DFT results

Calculations on a tetragonal MgMnCu2S4(100) slab (I-42m) (8.0 Å thin film) with PBEsol yield a CBM depth below vacuum of 4.55 eV.
With HSE12, we obtain for a (110)-oriented surface of monoclinic lutetium niobate (LuNbO4) (C2/m) (11.3 Å thin film) a CBM depth below vacuum of 2.08 eV.
With rVV10, we obtain for a two-dimensional structure of orthorhombic Zr2SSe3 (Pmn2_1) (4-layer-thick film) (remark: doubtful) a CBM depth below vacuum of 5.30 eV.
With HSE06, we obtain for the (010) surface of PbCdSn2Te4 (C2/m) (6.6 Å film) a CBM depth below vacuum of 4.27 eV.
Calculations on a (001) surface slab of strontium nitride fluoride (Sr2NF) (~13 Å thick, outermost F replaced by Br) with SG4 yield a CBM depth below vacuum of 2.48 eV.
With PBEsol, we obtain for a cubic Sr2OsH6(110) slab (Fm-3m) (5.3 Å thin film) a CBM depth below vacuum of 1.70 eV.
With HSE06+D3(BJ), we obtain for a two-dimensional structure of trigonal NbCoTe2 (P3m1) (2-layer-thick film) (remark: doubtful) a CBM depth below vacuum of 5.03 eV.
Calculations on a sheet of MoSeTe (Pnnm) (2 layers) with HSEsol yield a CBM depth below vacuum of 3.79 eV.
With r2SCAN, we obtain for a sheet of MnPdO4 a CBM depth below vacuum of 6.57 eV.
Calculations on a tetragonal In4AlP4As(100) slab (I-4m2) (4.1 Å thin film) with PBEsol yield a CBM depth below vacuum of 3.68 eV.
Calculations on a (101)-oriented surface of tetragonal tricalcium aluminate (Ca3Al2O6) (I4/mmm) (3.6 Å thin film) with vdW-DF3-opt1 yield a CBM depth below vacuum of 2.61 eV.
With HSE06, we obtain for the (001) surface of K2VBr6 (C2/m) (11.8 Å film) a CBM depth below vacuum of 5.01 eV.
Calculations on a (100) surface slab of SrAl2Te4 (with a thickness of about 12 Å, orientation given in the ordered crystal's own axes) with HSE06 yield a CBM depth below vacuum of 3.50 eV.
Calculations on a monoclinic In2HfCl2Br4(001) slab (C2/m) (11.9 Å thin film) with PBEsol yield a CBM depth below vacuum of 3.74 eV.
Calculations on a (10-10)-oriented surface of rhombohedral zinc cyanamide (ZnCN2) (R-3m) (9.3 Å thin film) with LDA yield a CBM depth below vacuum of 4.43 eV.
With LDA, we obtain for a two-dimensional structure of rhombohedral tin sesquioxide (Sn2O3) (R-3) (1L nanosheet) a CBM depth below vacuum of 2.67 eV.
Calculations on an orthorhombic Rb2LiVS4(010) slab (Fddd) (9.8 Å thin film) with r2SCAN yield a CBM depth below vacuum of 4.26 eV.
With rVV10, we obtain for a two-dimensional structure of rhombohedral tin arsenide (SnAs) (R3m) (1L nanosheet) a CBM depth below vacuum of 4.42 eV.
With HSE06, we obtain for an orthorhombic In2AlSb3(010) slab (Imm2) (20.3 Å thin film) a CBM depth below vacuum of 3.70 eV.
Calculations on a tetragonal Y2VAsO8(100) slab (I-4m2) (3.5 Å thin film) with PBEsol yield a CBM depth below vacuum of 3.53 eV.
Calculations on a sheet of Zr2TiS6 (C2/m) (2 layers) with r2SCAN+D3(BJ) yield a CBM depth below vacuum of 5.65 eV.
Calculations on a trigonal RbGaSbH(11-20) slab (P3m1) (6.5 Å thin film) with r2SCAN+D4 yield a CBM depth below vacuum of 2.56 eV.
Calculations on a (101) surface slab of calcium chloride (CaCl2) (~14 Å thick, outermost Cl replaced by Br) with HSE06 yield a CBM depth below vacuum of 2.02 eV.
With TM, we obtain for a trigonal KGeO6I(11-20) slab (P312) (5.0 Å thin film) a CBM depth below vacuum of 4.28 eV.